DFT results

PBEsol run on Ag4SiGeS6 (Cm) finished: volume = 21.1 Å³ per atom
PBEsol run on KReBr6 (R-3), -3% biaxial strain in the (0001) plane finished: density of states within about 0.2 eV of the Fermi level = 0.539 states/eV per atom, spin polarisation near the Fermi level = 99.64 %, largest spin moment on one atom = 1.436 μB, energy relative to the unstrained cell = 6.078 meV/atom, mean in-plane stress, positive in tension = -0.961 GPa
r²SCAN run on NbB2 (P63/mmc) (remark: doubtful) finished: shear modulus (Hill average) = 228.8 GPa, elastic constant C12 = 115.2 GPa, Poisson's ratio (Hill average) = 0.174, longitudinal speed of sound in a polycrystal = 9.501 km/s, transverse speed of sound in a polycrystal = 5.968 km/s, elastic Debye temperature = 912.0 K [experiment: NbB2 (P6/mmm): Debye temperature 720 K (300 K)]
HSE06 run on RbBrF2 (R-3m) finished: density = 3.033 g/cm³, mean distance to the nearest neighbour = 2.188 Å, lattice constant a = 4.581 Å, mean distance from the Rb site to its 6 nearest neighbours = 2.865 Å
HSE06 run on Sn4S3Te (C2/m) finished: calculated band gap = 0.00 eV
MS-B86bl run on A15 Cr3Ge, (111) biaxial strain, ε = -4.5% (remark: doubtful: the average over energy may be far from the value at the Fermi level itself, and can even change the other way) finished: density of states within about 0.2 eV of the Fermi level = 0.692 states/eV per atom
PBEsol+DMFT run on CoNi2Ag3Al6 (Pm) finished: largest lasting moment of a d shell in the paramagnet = 0.275 μB, largest instantaneous moment of a d shell = 1.339 μB, mass enhancement of the quasiparticles = 1.275
r²SCAN run on Mg7Tl (P-6m2) finished: density of states within about 0.2 eV of the Fermi level = 0.386 states/eV per atom
r2SCAN+D3(BJ) run on Sr2NiO2Br2 (I4/mmm), (110)-layered antiferromagnetic order finished: density of states within about 0.4 eV of the Fermi level = 0.345 states/eV per atom, largest spin moment on one atom = 0.772 μB
rev-vdW-DF2 run on Hf2TiSSe5 (P3m1), (0001) biaxial strain, ε = +1.5% finished: density of states within about 0.2 eV of the Fermi level = 0.132 states/eV per atom, energy relative to the unstrained cell = 4.084 meV/atom, mean in-plane stress, positive in tension = 1.916 GPa
MACE-MPA-0 (machine-learned potential) run on Al4TeSe5 (C2) finished: formation energy = -0.68 eV per atom
PET-OMat-S (machine-learned potential) run on Pt2Al (P6_3/mmc) finished: volume = 15.1 Å³ per atom